Calculated properties

An Y interstitial defect in diamond cubic silicon (space group #227) (charge +1, spin 1, about C3v symmetry, nucleus: Si with 4 Si at 2.31 to 2.55 Å and 1 Y at 2.57 Å, 2.57 Å from the atom with the most spin, mean of 3 alike) was studied in hybrid DFT (HSE06) (remark: the ground state is unsure; the isotropic part lacks core polarization), where its principal ²⁹Si hyperfine value (smallest in size) equals -35.8 MHz, its principal ²⁹Si hyperfine value (middle in size) equals -36.2 MHz and its principal ²⁹Si hyperfine value (largest in size) equals -41.2 MHz.